Ca2Ta2O7 [Fd-3m], Ni substituting for Ca, 1 in 8; PBEsol+DMFT; largest lasting moment of a d shell in the paramagnet: 1.900 μB; largest instantaneous moment of a d shell: 1.928 μB